terbium dodecaboride (TbB₁₂) (#225)
functional: r2SCAN
remark: 4f moments left out
total magnetic moment per atom: 0.00 μB/atom

Mg₂VO₃ (#71)
functional: r2SCAN+U
total magnetic moment per atom: 0.00 μB/atom

HgCdSbBr (Pmma)
functional: r2SCAN+rVV10
total magnetic moment per atom: 0.00 μB/atom

InSiO₃ (#162)
functional: r2SCAN
total magnetic moment per atom: 0.00 μB/atom

Fe3CoGa (R-3m)
functional: r2SCAN+rVV10
total magnetic moment per atom: 1.84 μB/atom

La₃₅ScMo₆O₇₂ (#1)
functional: r2SCAN
total magnetic moment per atom: 0.00 μB/atom

LaGaSe₂ (#63)
functional: HSE06+D3
total magnetic moment per atom: 0.00 μB/atom

ThAg₂ (#191)
functional: r2SCAN
total magnetic moment per atom: 0.00 μB/atom

ordered ZnTe₀.₂₅S₀.₇₅ (#215)
functional: r2SCAN
total magnetic moment per atom: 0.00 μB/atom

TlMn₄S₈ (#166)
functional: r2SCAN
remark: the magnetic order is undecided
total magnetic moment per atom: 1.00 μB/atom

Sr3PtBi2 (Pnma)
functional: r2SCAN+rVV10
total magnetic moment per atom: 0.00 μB/atom

ZrTaC (#12)
functional: r2SCAN
total magnetic moment per atom: 0.00 μB/atom

TiV₂O₇ (#205)
functional: r2SCAN+U
total magnetic moment per atom: 0.00 μB/atom

Hg₂CdTe₃ (#9)
functional: r2SCAN+rVV10
total magnetic moment per atom: 0.00 μB/atom

Gd₂AgSi₃ (#70)
functional: r2SCAN+rVV10
remark: the magnetic order is undecided
total magnetic moment per atom: 0.00 μB/atom

alpha-strontium metasilicate
functional: HSEsol
total magnetic moment per atom: 0.00 μB/atom

Tm₃O₄Cl (#63)
functional: r2SCAN+rVV10
remark: 4f moments left out
total magnetic moment per atom: 0.00 μB/atom

GaAlO₃ (#155)
functional: HSE06
total magnetic moment per atom: 0.00 μB/atom

Rh₂In₅ (#12)
functional: r2SCAN
total magnetic moment per atom: 0.00 μB/atom

Mg3Ga2S6 (R3)
functional: r2SCAN
total magnetic moment per atom: 0.00 μB/atom

Fe₄Ag (#69)
functional: r2SCAN
total magnetic moment per atom: 2.22 μB/atom

ScNi4P2 (P42/mnm)
functional: LDA
total magnetic moment per atom: 0.00 μB/atom

Mg24Al15AsN32 (P1)
functional: r2SCANh
total magnetic moment per atom: 0.00 μB/atom

Ba₂₄Cr₇WO₄₈ (#8)
functional: r2SCAN
total magnetic moment per atom: 0.00 μB/atom